AlH(CH3)2* → Al(CH3)2* + H* on Cl-precovered Al/Ni-terminated NiAl(110) (7.5 Cl/nm²), surface cell area 0.94 nm² by harmonic transition-state theory on RPBE//rev-vdW-DF2 (remark: the saddle has no imaginary mode on a rigid slab; the saddle is mainly another motion than the bond's breaking) -> log10 of the unblocked reaction probability per gas-surface encounter at 300 °C (no blocking by the layer) -3.5
(111) face of bare silver, ordered monolayer of the phosphonic acid C2H7O3P (R-PO(OH)2 → RPO3H* + ½ H2, R = ethyl), areal density 3.47 nm⁻², 1-molecule supercell by rev-vdW-DF2 -> average number of bonds to the surface 3 per molecule, mean bonding distance between oxygen in the molecule and silver in the surface 2.39 angstrom
amorphous In-Zn oxide (In:Zn = 1:5), O atom (bonded to 4 Zn; 3.24 Å from the defect) at interstitial H (charge -1; as H on metal; nearest metals Zn at 1.7 Å, Zn at 1.8 Å, Zn at 2.2 Å, Zn at 2.7 Å and Zn at 2.7 Å) by HSE06 on r2SCAN geometries (remark: such values missed their lab check; a learned potential made the glass; usually not the lowest form at this charge) -> ¹⁷O QCC (C_Q) -1.74 MHz
a-Ga-Zn-O (cation ratio Ga:Zn = 1:1), O atom (bonded to 1 Ga and 2 Zn; 2.40 Å from the defect) at an O vacancy holding two H (charge 0; as two H on metals; the missing O was bonded to 2 Ga and 1 Zn; nearest metals Ga at 1.8 Å, Ga at 1.9 Å, Zn at 2.4 Å, Zn at 2.6 Å and Ga at 3.4 Å) by LAK on r2SCAN geometries (remark: such values missed their lab check; a learned potential made the glass; includes a lasting rearrangement of the glass) -> ¹⁷O QCC (C_Q) 3.13 MHz
Ge (germanium), Co in an interstitial position (Co_i), at the measured lattice, charge +1, spin 1, about Td symmetry, nucleus: Ge with 4 Ge at 2.45 to 2.49 Å and 1 Co at 2.53 Å, 2.53 Å from the atom with the most spin, mean of 4 alike by HSE06 (remark: the isotropic part lacks core polarization) -> isotropic ⁷³Ge hyperfine constant -2.09 MHz, anisotropic ⁷³Ge hyperfine coupling constant b (A∥ = a + 2b) 0.40 MHz
outward diffusion of N at the Si/Ti-terminated Ti5Si3(0001) surface, the most weakly bound atom of an adsorbed layer of 4.2 N atoms/nm² (2 per cell), with the others left on the surface, from its most stable site 2.15 to 4.3 Å deep to that up to 2.15 Å deep by rev-vdW-DF2 + harmonic transition-state theory (remark: not checked against measurements) -> log10 of the rate coefficient in 1/s at 200 °C -23.2, log10 of the rate coefficient in 1/s at 300 °C -16.9, log10 of the rate coefficient in 1/s at 400 °C -12.5
isolated Pt adatom at a close-packed step edge of Ir(100) by PBEsol (remark: the same calculation in r2SCAN+rVV10 missed its lab check on metal adatoms) -> energy change on adsorbing a free atom at the step's foot (negative if bound) -6.739 eV
H-passivated Si(110) surface with one H per top-layer Si, ordered monolayer of the alkyne C14H26 (Si-H* + R-C≡CH → Si-CH=CHR*, R = dodecyl), areal density 4.79 nm⁻², 2-molecule supercell by rev-vdW-DF2 (remark: this kind of calculation missed its lab check) -> SAM thickness (uncoated surface's top atom to molecules' top atom, H atoms excluded) 15.5 angstrom
amorphous SiO2 with 4.1 OH per nm², gain peak (mostly the O-H stretch of weakly hydrogen-bonded OH bonded to Si) in the infrared difference spectrum (after less before, reacting groups only, field normal to the surface, 20 cm-1 line width) of the step O-H* + O-Si(nPr)Cl2* → (O)2Si(nPr)Cl* + HCl (earlier: Si(nPr)Cl3 binds at O-H and loses Cl as HCl), 1.5 nm² cell by r2SCAN+rVV10 (remark: not checked against measurements; one small patch, and a learned potential made the glass; the product may have lower forms) -> integrated absorption intensity A gained per cell, as for one IR line of equal height 68 km/mol
aqueous-phase Si–N bond breaking by H3PO4 in silicon nitride modeled by the SiF3-NHSi(OH)3 cluster, 3 extra explicit H2O, [etchant] = 1 M, associative pathway by r2SCAN-D4/SMD//B3LYP-D4 (remark: this method missed its lab check) -> relative Gibbs energy of TS4 (hydrogen transfer, 25 °C, separated reactants taken as zero) -32.4 kJ mol⁻¹, G_rel of the 4th intermediate (adduct, 25 °C, separated reactants as reference) -31.1 kJ mol⁻¹, Gibbs free energy of the fifth transition state (Si–N bond cleavage) relative to the separated reactants at 25 °C -4.8 kJ mol⁻¹, free energy of the product complex with respect to the isolated reactants at 25 °C -51.6 kJ mol⁻¹
monoclinic HfO2 in P21/c, Al on Hf's site next to S on O's site, charge 0, spin 1/2, on the O site with 3 Hf at a mean 2.08 Å, about C1 symmetry, nucleus: O with 1 Al at 2.09 Å, 2 Hf at 2.10 to 2.11 Å and 1 S at 2.28 Å, 2.28 Å from the atom with the most spin by r2SCAN on HSE06 geometries (remark: this charge is never the stable one; in a test radical the isotropic part was over 25% off the all-electron value) -> isotropic ¹⁷O hyperfine constant A_iso -87.2 MHz, A_dip(¹⁷O) (A∥ = A_iso + 2A_dip) -54.3 MHz
elementary step CH3OH* → CH3O* + H* on O-covered Mo(110) with 10.7 preadsorbed O atoms per nm², surface cell area 1.12 nm² by harmonic transition-state theory on RPBE//rev-vdW-DF2 (remark: the layer rearranges into a lower form than its reference; the layer has a lower arrangement that the search missed) -> log10 of the site-normalized backward rate constant in s⁻¹ at unit coverages, 300 °C -2.0
a-Ga-Zn-O (cation ratio Ga:Zn = 1:5), Zn atom (bonded to 5 O; to 4 O without the defect; 2.35 Å from the defect) at interstitial H (charge -1; as a hydroxyl; nearest metals Zn at 2.3 Å, Zn at 2.3 Å, Zn at 2.4 Å, Zn at 2.4 Å and Zn at 2.5 Å) by LAK on r2SCAN geometries (remark: such values missed their lab check; a learned potential made the glass; it may ionize in a larger cell; metals trap two of the electrons, and in HSE06 such forms are almost never as stable as charge +1; includes a lasting rearrangement of the glass) -> C_Q (e²qQ/h) of ⁶⁷Zn 12.5 MHz
scandium–oxygen bond rupture by the combined action of HF and H3O⁺ in water for the Sc(OH)2(H2O)–OSi(OH)3 cluster representing scandium silicate, 3 extra explicit H2O, [preassociated etchant] = 1 M, via initial coordination of the entering group to the metal by ωB97M-V/SMD//B3LYP-D4 (remark: this method missed its lab check; the metal has fewer neighbors than in many solids, so may react far more easily than its film; the metal may hold too few waters; ωB97M-V's barriers on metals are below measured ones; forms with a further bridge, which can be much lower, were left out) -> activation free energy at 25 °C (largest rise from the reactants or any earlier minimum) 51.7 kJ mol⁻¹, log10 of the Eyring rate constant per bond (s⁻¹) at 25 °C and 1 M preassociated etchant 3.7
interstitial Pd in amorphous TiSi, largest interstitial voids as initial sites, relaxed, arithmetic mean over sites by PBEsol on r2SCAN geometries (remark: not checked against measurements; a learned potential made the glass) -> E_sol vs. bulk Pd -0.72 eV
Ta-terminated TaN(111) / Hf0.5Zr0.5O2 (001) (monoclinic, space group P21/c) / Ta-terminated TaN(111) capacitor with shorted electrodes, 8 cation planes thick, ordered alloy, clamped to the polar phase's lattice, twofold axis a along the polar phase's long axis, rock-salt TaN strained to fit the film, abrupt single-domain model by LDA on r2SCAN+rVV10 geometries (remark: the same calculation in HSE06 missed its lab check; a band edge may be pinned at the Fermi level) -> mean electron SBH of the two contacts 0.25 eV, mean Schottky barrier for holes at the two interfaces 3.49 eV
MgO (magnesium oxide), Co incorporated on the Mg sublattice (Co_Mg), charge -1, spin 1, about Oh symmetry, nucleus: Co with 6 O at 2.21 Å, part of the defect and with the most spin by DD-PBE0 on HSE06 geometries (remark: not checked against measurements) -> C_Q(⁵⁹Co) 0.00 MHz
am-In2O3, O atom (bonded to 4 In at 2.06 to 2.33 Å), pristine, quenched model 6 by HSE06 on r2SCAN geometries (remark: such values missed their lab check; a learned potential made the glass) -> ¹⁷O QCC (C_Q) -2.59 MHz
AlN (aluminum nitride), Os incorporated on the Al sublattice (Os_Al), charge 0, spin 1/2, about Cs symmetry, nucleus: Al with 4 N at 1.86 to 1.89 Å, 3.12 Å from the atom with the most spin, mean of 2 alike by DD-PBE0 on HSE06 geometries (remark: the isotropic part lacks core polarization) -> ²⁷Al Fermi contact coupling A_iso -8.39 MHz, ²⁷Al dipolar hyperfine coupling b (A_∥ = a_iso + 2b) 0.97 MHz
GaN (gallium nitride), Ru in an interstitial position (Ru_i), charge +1, spin 1/2, about Cs symmetry, nucleus: Ru with 6 N at 2.21 to 2.50 Å and 6 Ga at 2.28 to 2.69 Å, part of the defect and with the most spin by DD-PBE0 on HSE06 geometries (remark: this charge is never the stable one) -> Voronoi atomic spin population ρ 0.719 electrons
TaC in Fm-3m, Hf on Ta's site, rich limits set by the pure elements or spontaneous vacancies, ignoring other compounds by RPBE on r2SCAN geometries (remark: not checked against measurements) -> heat of solution of bulk hafnium at the Ta-rich limit -1.73 eV, heat of solution of bulk hafnium at the C-rich limit -2.14 eV
gas-phase ligand exchange YCp3 + AlH3 → YHCp2 + AlH2Cp by collision-limit rate theory on PW6B95-D3(BJ)//ωB97X-D3(BJ) (remark: not checked against measurements; no saddle was found, and the real rate may be far lower) -> log10 of the upper-bound bimolecular rate constant in cm³/(molecule·s) at 100 °C (high-pressure limit) -19.4, log10 of the upper-bound bimolecular rate constant in cm³/(molecule·s) at 200 °C (high-pressure limit) -16.4, log10 of the upper-bound bimolecular rate constant in cm³/(molecule·s) at 300 °C (high-pressure limit) -14.5, log10 of the upper-bound bimolecular rate constant in cm³/(molecule·s) at 400 °C (high-pressure limit) -13.1
abstraction reaction TaI5 + CH3 → TaI4 + CH3I in the gas phase by ωB97X-D3(BJ) -> entropy of reaction at 298 K and 1 bar 16.4 J/(mol K)
a single Ir adatom on Au(100) by transition-state theory on RPBE with r2SCAN+rVV10's prefactor (remark: the same calculation in r2SCAN+rVV10 missed its lab check on barriers; the adatom is metastable, as it's lower once it enters or rearranges the surface; functionals disagree on its spin; the prefactor is assumed, and may be tenfold off; only a scale, as the barrier is under 3 kT) -> surface exchange rate per path for the adatom at 25 °C 2.9e+11 s⁻¹, surface exchange rate per path for the adatom at 100 °C 4.8e+11 s⁻¹, surface exchange rate per path for the adatom at 250 °C 8.5e+11 s⁻¹, surface exchange rate per path for the adatom at 400 °C 1.2e+12 s⁻¹